compound & symmetry & theory & remark & result \\
\hline
RaMgSbH & No. 156 & r²SCAN & - & mh* (harmonic average over directions) 0.477 mₑ \\
Sr2ZnTeO6 & No. 12 & PBEsol & doubtful: two programs disagree under PBEsol & mh* (harmonic average over directions) 1.736 mₑ \\
Tl2ZrBr6 & C2/m & r²SCAN & - & mh* (harmonic average over directions) 1.471 mₑ \\
BiTeF & P63mc & r2SCAN+D3(BJ)-ATM & - & mh* (harmonic average over directions) 0.455 mₑ \\
K2Li2ZrTe4 & C222 & LDA & - & mh* (harmonic average over directions) 0.513 mₑ \\
strontium calcium sulfide (SrCa4S5) & No. 12 & r²SCAN & - & mh* (harmonic average over directions) 0.533 mₑ \\
Ca6SeS5 & No. 12 & r2SCAN+D3(BJ)-ATM & - & mh* (harmonic average over directions) 0.504 mₑ \\
RbLa2TlSe4 & P-6m2 & PBEsol & - & mh* (harmonic average over directions) 0.952 mₑ; modulus of rigidity (Hill average) 18.91 GPa; Young's modulus E in the Hill approximation 48.48 GPa; elastic stiffness coefficient c11 63.72 GPa; elastic stiffness coefficient c12 25.97 GPa \\